{"formula": "P63/mmc Cr2AlC(0001) on P63/mcm Ti5Si3(0001)", "xc": "r²SCAN+rVV10", "work of separation (WoS) [J m-2]": 5.08, "shortest interatomic distance across the interface [Å]": 2.41, "contact potential difference Φ(Cr2AlC) − Φ(Ti5Si3) [eV]": 0.32}
{"formula": "P42/nmc HfO2(100) with a Cmc21 Ge2ON2(110) overlayer", "xc": "r²SCAN+rVV10", "work of separation (WoS) [J m-2]": 2.06, "shortest interatomic distance across the interface [Å]": 1.77, "dipole potential step across the interface [eV]": 1.21}
{"formula": "tetragonal zirconia-type ZrO2(001)/La(001) interface", "xc": "r²SCAN+rVV10", "interface distance d_int [Å]": 1.80}
{"formula": "Sc2O3(110)/Cd(0001) interface", "xc": "r²SCAN+rVV10", "interface distance d_int [Å]": 2.49}
{"formula": "F-43m BeTe(110)/F-43m GaP(110)", "xc": "HSE06", "valence band lineup (BeTe measured from GaP) [eV]": 0.45}
{"formula": "R-3m RbTmO2(10-14)/P-6m2 GaSe(0001)", "xc": "r²SCAN+rVV10 with HSE06 band edges", "remark": "4f levels left out", "valence band lineup (RbTmO2 measured from GaSe) [eV]": 0.42, "conduction band lineup (RbTmO2 measured from GaSe) [eV]": 3.75}
{"formula": "P63/mmc C(0001) on Pm-3m Ti3AlC(100)", "xc": "r²SCAN+rVV10", "work of separation (WoS) [J m-2]": 0.85, "shortest interatomic distance across the interface [Å]": 2.38, "contact potential difference Φ(C) − Φ(Ti3AlC) [eV]": -0.14}
{"formula": "crystalline MoC on amorphous ZrO2 with 7 O/nm² between them", "xc": "r²SCAN with HSE06 band edges", "remark": "a learned potential made the glass; doubtful", "hole Schottky barrier [eV]": 3.417}
{"formula": "YZn on a GaN(10-10) substrate", "xc": "r²SCAN with HSE06 band edges", "remark": "this method failed its lab check", "electron Schottky barrier [eV]": 0.58, "hole Schottky barrier [eV]": 2.57}
{"formula": "Ge→P substitution at the PdGe(001)/Ge(111) junction interface", "case": "impurity sheet density 1.2×10¹⁴ cm⁻²", "xc": "HSE06", "remark": "the reference site may not be converged; an idealized interface; the same calculation in r2SCAN failed its lab check", "segregation energy from bulk Ge [eV]": -1.15, "E_seg (relative to bulk PdGe) [eV]": -0.80, "ΔE for impurity transfer (bulk Ge → bulk PdGe) [eV]": -0.35}
{"formula": "Fddd Sc2S3(001) on Fm-3m Ar(110)", "xc": "r²SCAN+rVV10", "work of separation (WoS) [J m-2]": 0.24, "shortest interatomic distance across the interface [Å]": 3.04, "dipole potential step across the interface [eV]": 0.73}
{"formula": "P63/mmc GaSe(0001) with a P63/mmc Ti2AlC(0001) overlayer", "xc": "r²SCAN+rVV10", "remark": "this method failed a lab check: work of separation", "work of separation (WoS) [J m-2]": 2.27}
{"formula": "Pt2Si on O-terminated diamond(110)", "xc": "r2SCAN", "interface energy per unit area [J m-2]": 0.75}
{"formula": "Fm-3m LiH(100) with a Pbca ZnAs(001) overlayer", "xc": "r²SCAN+rVV10", "work of separation (WoS) [J m-2]": 0.44, "shortest interatomic distance across the interface [Å]": 1.67, "dipole potential step across the interface [eV]": 1.54}
{"formula": "Fm-3m LaMg3(110) with a P63/mcm Y5Ge3(10-10) overlayer", "xc": "r²SCAN+rVV10", "work of separation (WoS) [J m-2]": 1.86, "shortest interatomic distance across the interface [Å]": 2.69, "contact potential difference Φ(Y5Ge3) − Φ(LaMg3) [eV]": 0.71}
{"formula": "Fm-3m Pd(100) with a Pnma LaLuO3(100) overlayer", "xc": "r²SCAN+rVV10", "remark": "this method missed its lab check", "out-of-plane static dielectric constant of the film": 25.5}